Task: estimate the r2SCAN+rVV10 result for Ag₃TaTe₄ (P-43m, #215).
Answer: G-modulus 11 GPa and Young modulus 27 GPa

Q: What does r2SCAN give for Y₃CuO (Pnma, #62)?
A: The G-modulus is 50 GPa and the Young modulus is 126 GPa.